Calculations on IrTa₃S₆ (P6₃22, No. 182) with r2SCAN yield a K_0 of 122 GPa. Calculations on InS (I4/mcm, No. 140) with r2SCAN+rVV10 yield an E_f of -0.57 eV atom⁻¹. Experimentally, InS (Pnnm) has a formation enthalpy of -138.1 kJ/mol (298.15 K). With r2SCAN+U+rVV10, we obtain for AgFeCl6 (P2/m) a largest local moment of 4.05 μ_B, a μ_0M_s of 0.00 T and an energy advantage of parallel spin alignment over the best alternative arrangement of -12 meV per magnetic atom. Calculations on KClO₄ (C2/c, No. 15) with PBEsol, harmonic yield a minimum PBEsol ω_opt at Γ (< 0 if imaginary) of 39 cm-1, a GGA-PBEsol frequency of the top Gamma-point phonon excluding the LO shift of 1143 cm-1, a min ω_ph(q) over cell-doubling q (PBEsol, < 0 if imaginary) of 6 cm-1, a most negative imaginary-mode wavenumber calculated with the PBEsol functional (0 if none) of 0 cm-1, a highest phonon frequency calculated with PBEsol of 1174 cm-1 and a centroid of the PBEsol phonon density of states of 426 cm-1.